First-principles data

At the r²SCAN level, Ca3Y2NpN6 in C2/m, monoclinic shows a magnetization M of 0.00 μB/atom.